Calculated properties

ordered VS₁.₅Se₀.₅ (P3m1, #156)
functional: PBE+D3(BJ)
lattice constant a: 3.174 Å
lattice constant c: 11.77 Å
density: 4.481 g/cm³
mean distance to the nearest neighbour: 2.361 Å

WTiO₄ (Cmmm, #65), uniaxially strained by +3% along [010]
functional: DFT-PBEsol
lattice constant a: 6.641 Å
lattice constant b: 7.064 Å
lattice constant c: 2.804 Å
density: 7.466 g/cm³
mean distance to the nearest neighbour: 1.981 Å
shortest distance from Ti to its first shell of neighbours: 1.955 Å